Calculated properties

Crystal	Symmetry	Theory	Result
Bi1 O6 Ru1 Tc1	P-31c	r2SCAN	mass density 7.23 g/cm3; energy above the lowest-energy combination of other phases 46 meV atom⁻¹; cohesion energy 4.90 eV per atom
Cu2 In1 Ni1	Pnma	r2SCAN	volume 14 Å^3/atom